DFT results

According to r2SCAN+rVV10, initially bare rutile SnO2(110), after replacing 7.0 O per nm² by S (1.29 nm² cell) (remark: sensitive to the slab's thickness) has an initial-state mean Bader charge of the surface tin atoms that go on to bond 2 added S of 2.55 e, an avg. Bader partial charge, surface Sn carrying 2 added S, after modification of 2.28 e, a pre-modification average Sn–O back-bond distance (bonds that remain unbroken) at surface Sn sites that bind 2 added S of 2.084 Å and a mean Sn–O back-bond length after modification, intact back bonds of surface Sn bonded to 2 added S of 2.088 Å.